DFT results

## ZrSb in P213, (001) surface, 11.2 Å film
BLYP results
work function: 3.4 eV

## GeSi$_{4}$C$_{4}$Sn in Cm
GFN1-xTB (tight binding) results
density of states within about 0.4 eV of the Fermi level: 0.094 states/eV per atom

## Ba$_{2}$S$_{3}$ in I4$_{1}$md, (110) slab, 4.2 Å film
r²SCAN results
calculated band gap: 2.2 eV

## trigonal Te in P3121, (0001) surface, 17.9 Å film
GGA-PBE results
remark: doubtful: it includes the strain energy of another functional's geometry
surface energy: 0.3 J/m²

## Ti$_{6}$GaAlC$_{2}$ in P4/mmm, Mg incorporated on the Ti sublattice ($\mathrm{Mg_{Ti}}$) (site 3 of 3), 4.17% Mg
GGA-PBEsol results
lattice constant a: 4.136 Å
lattice constant c: 8.279 Å
mean distance from the doped site to its 2 nearest neighbours: 2.070 Å
change in volume per atom: 0.373 %

## Hf$_{2}$SnS$_{3}$Se$_{3}$ in Cm
PBE+D3(BJ) results
remark: doubtful: the gap is so narrow that the bands may be inverted
mean electron mass: 0.51 electron masses

## In$_{2}$Ga in I4/mmm, (001) slab, 12.6 Å film
GGA-PBE results
density of states within about 0.2 eV of the Fermi level: 0.399 states/eV per atom

## CsKCl$_{2}$ in C2/m
HSE06@PBE results
calculated band gap: 6.3 eV